Calculations on orthorhombic Li7ONTe in Ima2 with HISS yield a band gap calculated with HISS of 4.25 eV and an offset of the lowest direct gap above the band gap calculated with HISS of 0.11 eV.
With HISS, we obtain for trigonal YTi6Cl16 in P-3m1 a band gap calculated with HISS of 0.00 eV.
With HISS, we obtain for orthorhombic HgBrCl in Pnma a band gap calculated with HISS of 4.22 eV and an offset of the lowest direct gap above the band gap calculated with HISS of 0.00 eV.
With HISS, we obtain for orthorhombic aluminum phosphide in Pbca a band gap calculated with HISS of 3.10 eV and an offset of the lowest direct gap above the band gap calculated with HISS of 0.23 eV. Measurements on AlP (F-43m) find a band gap of 2.45 eV (300 K).
With HISS, we obtain for rhombohedral silver bismuth telluride in R-3m a band gap calculated with HISS of 0.45 eV and an offset of the lowest direct gap above the band gap calculated with HISS of 1.11 eV. Measurements on AgBiTe2 (rocksalt (B1), Fm-3m) find a band gap of 0.3 eV.
With HISS, we obtain for triclinic Tl4TeO5 in P-1 a band gap calculated with HISS of 2.08 eV and an offset of the lowest direct gap above the band gap calculated with HISS of 0.00 eV.
With HISS, we obtain for hexagonal SrBi2O6 in P63/mcm a band gap calculated with HISS of 3.30 eV and an offset of the lowest direct gap above the band gap calculated with HISS of 0.25 eV. Measurements on SrBi2O6 (P-31m) find an optical gap of 2.0 eV (diffuse reflectance).
With HISS, we obtain for Rb2BaHfSi2O8 in P-3m1 a band gap calculated with HISS of 6.74 eV and an offset of the lowest direct gap above the band gap calculated with HISS of 0.18 eV.